Calculated properties

crystal & symmetry & system & method & remark & result \\
\hline
Mn2NiO8 & - & sheet & hybrid DFT (HSE06) & - & VBM depth below vacuum 9.37 eV \\
Pb2Sn4Se5Te & P3m1, #156 & neutral selenium vacancy defect (Vac_Se) (site 4 of 5), 36-atom supercell, referenced to the pure elements & hybrid DFT (HSE06) & doubtful: it includes the strain energy of another functional's geometry & defect formation enthalpy ΔH_f 2.26 eV \\
(010) InBiO4 surface & Cmmm, #65 & 10.6 Å thin film & v2-sregTM & - & electron affinity χ 7.12 eV \\
ordered KTe0.5Se1.5 & P21/c, #14 & antimony substitutional on selenium (Sb_Se) (site 3 of 3), site fraction 1/12 & r2SCAN+D3(BJ) & doubtful: it includes the strain energy of another functional's geometry & substitution energy E_sub 0.87 eV \\
Ga11GeSe6S6 & P31m & close pair & r2SCAN+D3(BJ) & - & cell parameter a 6.374 angstrom; unit-cell edge length c 31.82 angstrom; closest separation of the Ge atom pair 2.843 angstrom \\
Ca2SnBi4 & I4/mmm, #139 & neutral calcium vacancy defect (Vac_Ca), calculated in a cell of 28 atoms & SOGGA & - & electronic DOS in a window of about ±0.4 eV centered on the Fermi energy 0.509 states/eV per atom \\
Ti2TaMo3 & P3m1, #156 & neutral titanium-on-tantalum antisite defect (Ti_Ta), calculated in a cell of 36 atoms & hybrid DFT (HSE06) & - & electronic DOS in a window of about ±0.4 eV centered on the Fermi energy 0.776 states/eV per atom \\
SrOs2O6 & P-31m, #162 & - & DFT (r2SCAN) & - & cell parameter a 5.309 angstrom; unit-cell edge length c 5.122 angstrom; density ρ 7.493 g/cm^3; average nearest-neighbor distance 2.012 angstrom; minimum interatomic distance 1.946 angstrom \\